DFT results

Q: What does r2SCAN give for the (10-10) surface of Fe2P (P-62m)?
A: The electron work function is 4.65 eV.